Computed values

Formula, Space group, Case, Functional, Cell volume per atom [Å^3/atom]
La4Cu3Ge, Pmm2, -, DFT-HSE06, 26.0
CeZrPd2Sb2, C2/m, under uniaxial strain of -3% in the [11-20] direction, DFT-PBEsol, 21.0